Calculated properties

r²SCAN+rVV10 on rev-vdW-DF2 geometries predicts that an ordered monolayer of the thiol C4H10S (R-SH → RS* + ½ H2, R = butyl) on bare Au(111) (5.49 molecules per nm², 2 per cell) (remark: not checked against measurements; without the herringbone reconstruction) has a work function Φ of the uncoated substrate of 5.28 eV.
rev-vdW-DF2 predicts that Ru(s) formation from RuO4(g) and 4 HCOOH(g) with 4 CO2(g) and 4 H2O(g) as by-products (remark: this method missed its lab check, putting depositions too far uphill) has an E_elec(products) − E_elec(reactants) of -6.34 eV, a reaction free energy ΔG(T = 200 °C, pi = 1 bar for each gas) of -8.24 eV, a reaction free energy ΔG(T = 300 °C, pi = 1 bar for each gas) of -8.62 eV and a reaction free energy ΔG(T = 400 °C, pi = 1 bar for each gas) of -9.01 eV.
HSE06 gives nitrogen on oxygen's site with extra fluorine near the interface of amorphous SiO2 on amorphous InGaZnO4, model 2 (z = 6.4 Å into amorphous InGaZnO4, with z = 0 at interface 1) (remark: one site in one model; a metastable level; the glass itself may hold the carrier; its depth differs with its charge; this method missed its lab check) a trap energy ET − EV for the -1/-2 transition, with respect to the a-InGaZnO4 valence band of 0.91 eV.
PBEsol ΔSCF on r²SCAN geometries gives the C_Si–P_Si center in alpha-quartz SiO2 (charge +1, atom: P with 4 O at 1.47 to 1.58 Å, part of the defect) (remark: such values missed their lab check, which had only other elements) a P 2p core-level binding energy shift relative to substitutional P on the Si site in charge state +1 of -1.71 eV.
HISS gives a Si dangling bond (backed by two Si and one O) near the interface of Al2O3 on Si(001) (0.6 Å into the Si from interface 2, the lower (001) face of Si against Al2O3) (remark: one site in one model; the same calculation in HSE06 failed its lab check) a Hubbard U of the defect level, U_eff, with q = 0 as the middle charge state of 0.37 eV.
RPBE ΔSCF on r²SCAN+rVV10 geometries predicts that a Cl atom (bonded to 3 Mo of the surface) of the adsorbed product of the step TiCl4 → TiCl3* + Cl* on Mo(110), with half a layer of O in threefold hollows (2×1) (coverage 0.89 per nm²) (remark: not checked against measurements; the product may have lower forms) has a chemical shift of the chlorine 2p3/2 binding energy relative to chlorine bonded to titanium in TiCl4 vapour, corrected by adding the work function of the adsorbate-free surface of -2.13 eV.
transition-state theory on rev-vdW-DF2//r²SCAN+rVV10 predicts that tetrakis(dimethylamido)hafnium adsorbed on (111)-oriented TiN terminated by a full monolayer of NH instead of the next plane of nitrogen (cell footprint 0.93 nm²) (remark: not checked against measurements) has a log10 of the rate constant for non-dissociative desorption in s⁻¹ at 150 °C of 11.6.
r²SCAN+rVV10 predicts that the band of the Si-H stretch of SiH bonded to three Si (one mode per cell) at the reacting site before the step SiH3CH3(g) → SiH2CH3* + H* (at two bonded surface atoms (bare Si and bare Si)) on otherwise H-covered Si(110) (1.3 nm² cell) has a harmonic frequency ω of 2158 cm-1, an anharmonic wavenumber ν̃_anh (Morse approximation) of 2078 cm-1 and a harmonic band position after H → D exchange of 1552 cm-1.
RPBE on r²SCAN geometries predicts that one impact of a neutral 35 eV Ar atom on clean W(110) (incident along the normal, on a line that passes 0.87 Å from W at the top and 0.84 Å from W 2.1 Å below the top, slab at 0 K, at the moment of the greatest force on the projectile) (remark: not checked against measurements; one trajectory, not a mean) has an E_pot relative to the resting slab plus the isolated projectile of 22.82 eV.
LAK on r²SCAN geometries gives a Ga atom (bonded to 4 O; 2.68 Å from the defect) at an O vacancy holding two H (charge +2; as one H on metal and a hydroxyl; the missing O was bonded to 3 In and 1 Zn; nearest metals In at 2.1 Å, In at 2.1 Å, In at 2.6 Å, Zn at 2.7 Å and Ga at 3.2 Å) in non-crystalline InGaZnO4 formed by cooling at 3 kelvin per picosecond (remark: such values missed their lab check; a learned potential made the glass) a nuclear quadrupole coupling constant C_Q of ⁷¹Ga of 19.4 MHz.
ωB97M-V/SMD//B3LYP-D4 gives the scission of the Si-N bond of SiF3-NHSiH3 (a Si3N4 model cluster) by HF2⁻ in aqueous solution (no further explicit waters, etchant at 1 mol/L, associative path) (remark: this method missed its lab check; with so few waters the separated reactants lie too high, so the etchant seems too reactive; ωB97M-V's Si-N barriers are far below those from measured etch rates) a Gibbs free energy barrier at 25 °C (largest rise from the reactants or any preceding minimum) of 39.3 kJ/mol and a log10 of the reaction rate per bond in 1/s from the Eyring equation at 25 °C with 1 M etchant of 5.9.
dielectric-dependent r²SCAN hybrid on r²SCAN geometries gives the 30° Shockley partial dislocation in GaSb [F-43m, #216] (Burgers vector 1/6⟨112⟩, line along ⟨110⟩, glide plane (111), core structure: glide set, with its core atoms paired along the line, dipole array with cores 21 Å apart) (remark: not checked against measurements) an average line energy of the Ga- and Sb-terminated dislocation cores, sum of core, elastic strain and fault terms of 0.326 eV/Å.
HSE06 gives an O atom (bonded to 3 In at 2.11 to 2.18 Å; 3.8 Å into the amorphous In2O3 from the interface) in a stack of a-HfO2 on a-In2O3 (remark: one small model of the interface) a ground-state O partial charge from intrinsic atomic orbitals of -0.84 e.
transition-state theory on optB88-vdW//r²SCAN+rVV10 gives dichlorobis(cyclopentadienyl)hafnium adsorbed on a full inhibitor layer of acetic acid (bound by AcOH + OH* → C2H3O2* + H2O; 6.7 per nm²), less one molecule per cell, on a-HfO2 with a surface OH coverage of 6.7 per nm² (at a gas pressure of 10 Pa, in a 1.19 nm² simulation cell) (remark: not checked against measurements; a better pose may have been missed; one patch of a glass that a learned potential made; with estimated vibrations) a log10(θ) at adsorption-desorption equilibrium for the intact molecule, 250 °C, reactions ignored of -5.4.
r²SCAN+rVV10//rev-vdW-DF2 gives the reaction Al(CH3)* + H* → Al* + CH4* on Al-terminated Al3Ta(110) (remark: this method puts whole depositions too far uphill) a reaction energy for separately adsorbed reactants and products of -0.53 eV.
r²SCAN+rVV10 with HSE06 band edges predicts that Ag_Cd in hexagonal CdSe (remark: a further charge may be stable; this method missed its lab check) has a maximum stable charge state of 0.00 e and a minimum stable charge state of -1 e.
rev-vdW-DF2 gives an antiparallel bilayer of GaSe-type AlS on H-MoTe2 in AbA BaaB stacking (sites lettered from the bottom, anions in capitals, strained to a common lattice) (remark: not checked against measurements) an Ev vs. top-surface vacuum level of -5.087 eV and a CBM energy referenced to the top-surface vacuum level of -4.320 eV.
transition-state theory on rev-vdW-DF2//r²SCAN+rVV10 predicts that MoO2Cl2 adsorbed on a full inhibitor layer of (dimethylamino)trimethylsilane (bound by SiMe3(NMe2) → SiC5H14N* + ½ H2; 1.8 per nm²), less one molecule per cell, on clean Pt(111) (at a gas pressure of 10 Pa, in a 1.67 nm² simulation cell) (remark: not checked against measurements; with estimated vibrations) has a log10(θ) at adsorption-desorption equilibrium for the intact molecule, 400 °C, reactions ignored of -5.2.
PBE0-D3(BJ)//ωB97X-D3(BJ) (ωB97X-V for some structures) predicts that the pre-reactive complex in the gas-phase reaction of Ru(C6H6) with Si(OH)4 to give RuH(OSi(OH)3)(C6H6) (triplet; second reactant: a molecular model of a silanol, in a model with no Si-H; surface modeled: silica) (remark: not checked against measurements) has an enthalpy relative to the separated reactants at 298 K of -68.8 kJ/mol.
ωB97M-V//ωB97X-D3(BJ) gives the gas-phase reaction Si(CH3)2(N(CH3)2)2 + B(OH)(OSiH3)2 → Si(CH3)2(N(CH3)2)(OB(OSiH3)2) + HN(CH3)2 (second reactant: a molecular model of boron's hydroxyl; surface modeled: silica) (remark: not checked against measurements; part of the path wasn't followed, so the barrier may be higher) a singlet TS enthalpy relative to isolated reactants (T = 298 K) of 39.1 kJ/mol.
rev-vdW-DF2 gives the reaction SiC* → C* + Si* on Ru/Si-terminated CsCl-type RuSi(110) (remark: this method missed its lab check) a forward barrier Ea,fwd, referenced to the adsorbed reactant of 0.61 eV.
r²SCAN+rVV10 gives the reaction CF3C2H4SH → C3H4F3S* + H* (by S-H scission, opening one of the surface's Si-N bonds) on amorphous Si3N4 with surface densities of 4.3 NH2 and 4.3 NH per nm² (cell footprint 1.16 nm²) (remark: this method missed its lab check on barriers; its edge-sharing tetrahedra may be unusually reactive; one patch of a glass that a learned potential made; the slab has a lower form) an energy barrier with respect to the adsorbed state of 0.66 eV and a transition-state energy relative to the separated reactants of -0.13 eV.
optB88-vdW//rev-vdW-DF2 predicts that HCl on Si-terminated tetragonal MoSi2(112) in the presence of preadsorbed chlorine (8.1 × 10¹⁴ atoms/cm²) (1.24 nm² of surface per periodic cell) (remark: the same calculation in rev-vdW-DF2 missed its lab check on clean surfaces; the surface itself rearranges; the layer rearranges into a lower form than its reference; may include a further rebuilding of the surface) has an E_ads (negative if bound) of -0.25 eV and an E_ads − E_ads(clean surface), positive if weaker of 0.06 eV.
r²SCAN+rVV10 gives one CH4 molecule in amorphous hydrogenated silicon nitride (SiN:H) with 20 atomic percent hydrogen (simulation cell Si44N62H26) (bottleneck of the migration path in one cell (ring of 6 Si, 6 N), centred 1.77 Å from the nearest unperturbed host atom, with a shortest contact of 1.62 Å between H and H) (remark: not checked against measurements; the glass is a bond-switching model) a permeation barrier (highest point on the lowest-barrier path through the glass, relative to the free gas) of 3.77 eV, a percolation barrier for diffusion through the glass, measured from the deepest site of 3.38 eV and a zero-point energy correction to the permeation barrier of 0.19 eV.